SOGGA11-X gives neutral interstitial oxygen (O_i) in Ga2MnWO8 (Cmmm) (24-atom cell) a calculated largest eigenvalue gap in the neighborhood of the Fermi level of 4.312 eV, a calculated electronic gap between occupied and empty levels of 4.312 eV, a cell spin magnetic moment of 6 Bohr magnetons and a highest spin magnetic moment among all atomic sites of 3.002 Bohr magnetons.

hybrid DFT (HSE06) gives CsScS2 (R3m) a calculated largest eigenvalue gap in the neighborhood of the Fermi level of 2.760 eV and a calculated electronic gap between occupied and empty levels of 2.760 eV.

vdW-DF gives Bi substituting for Mg in MgIn2SnAs4 (I-42m) (1 in 5) a calculated largest eigenvalue gap in the neighborhood of the Fermi level of 0.349 eV and a calculated electronic gap between occupied and empty levels of 0.000 eV.

hybrid DFT (HSE06) predicts that a lanthanum-on-scandium substitution (LaSc) (site 2 of 2) in scandium(III) sulfide (Fddd) (6.25% La) has a calculated largest eigenvalue gap in the neighborhood of the Fermi level of 2.083 eV and a calculated electronic gap between occupied and empty levels of 2.083 eV. Experimentally, undoped Sc2S3 (Fddd) has a band gap of 2.8 eV.

hybrid DFT (HSE06) predicts that Zn8AgSe9 (Cm) (middle pair) has a calculated largest eigenvalue gap in the neighborhood of the Fermi level of 2.111 eV and a calculated electronic gap between occupied and empty levels of 0.000 eV.

DFT (r2SCAN) predicts that FrMnO6At (P312) (remark: not the ground state) has a calculated largest eigenvalue gap in the neighborhood of the Fermi level of 0.794 eV and a calculated electronic gap between occupied and empty levels of 0.604 eV.

hybrid DFT (HSE06) gives a neutral copper interstitial defect (Cu_i) in MgCdZn5O7 (R3m) (42-atom cell) a calculated largest eigenvalue gap in the neighborhood of the Fermi level of 0.926 eV and a calculated electronic gap between occupied and empty levels of 0.000 eV.

hybrid DFT (HSE06) gives Y2SiMoO8 (C2) a calculated largest eigenvalue gap in the neighborhood of the Fermi level of 3.699 eV and a calculated electronic gap between occupied and empty levels of 3.699 eV.

DD-PBE0 gives Bi incorporated on the Al sublattice in chalcopyrite CuAlS2 (1 in 10) a calculated largest eigenvalue gap in the neighborhood of the Fermi level of 2.698 eV and a calculated electronic gap between occupied and empty levels of 2.698 eV. Experimentally, undoped CuAlS2 (chalcopyrite, I-42d) has a band gap of 3.35 eV.

DFT (PBEsol) gives ordered Si0.5Ge0.4Sn0.1 (C2) a calculated largest eigenvalue gap in the neighborhood of the Fermi level of 0.317 eV and a calculated electronic gap between occupied and empty levels of 0.317 eV.

PBE0 predicts that Zr substituting for Pt in 1T-PtS2 (P-3m1) (1 in 9) has a calculated largest eigenvalue gap in the neighborhood of the Fermi level of 2.067 eV and a calculated electronic gap between occupied and empty levels of 2.067 eV. Experiment gives undoped PtS2 (P-3m1) a band gap of 0.95 eV (layer-type structure).

HSEsol gives BaH4O3 (Pmc21) a calculated largest eigenvalue gap in the neighborhood of the Fermi level of 5.916 eV and a calculated electronic gap between occupied and empty levels of 5.916 eV.